r2SCAN run on monoclinic ordered InP0.2As0.8 (Cm, #8), neutral V_In (site 1 of 5), 30-atom cell finished: mean outward NN displacement Δr around the defect = -0.262 Å, largest displacement magnitude among host-lattice atoms = 0.315 Å
PBE+D3(BJ) run on cubic Li6CdBr8 (Fm-3m, #225) finished: effective mass of electrons = 0.36 mₑ
PBE run on trigonal gadolinium scandium oxide (GdScO3) (P-3m1, #164) finished: calculated band gap = 2.7 eV
PET-OMat-S+D3(BJ) (machine-learned potential) run on trigonal copper indium phosphorus selenide (CuInP2Se6) (P-31c, #163) finished: average volume per atom = 23 Å³/atom